Computed values

compound & symmetry & functional & magnetization M [μB per atom] \\
\hline
FeOCl-type zirconium chloronitride & - & r2SCAN+rVV10 & 0.00 \\
magnesium beryllium selenide MgBeSe2 & I-42d & HSE06 & 0.00 \\